When a free-standing (100) slab of polar orthorhombic (Pca21) HfO2 with 6 cation layers (polar axis c, with 4 H2O taken up on each face per 25 Å² cell) is calculated with one-shot HSE06 on r2SCAN+rVV10 orbitals and geometries (remark: not checked against measurements; some molecules are loosely bound and turn easily; sensitive to the arrangement of H; the k-mesh can miss a band edge), the electron affinity from the bulk CBM, averaged over both surfaces is 0.15 eV.

When a free-standing (011) film of 8 cation layers cut from monoclinic (P21/c) ZrO2 (at +3% biaxial strain, bare) is calculated with one-shot HSE06 on r2SCAN+rVV10 orbitals and geometries (remark: not checked against measurements; the k-mesh can miss a band edge), the electron affinity from the bulk CBM, averaged over both surfaces is 1.58 eV.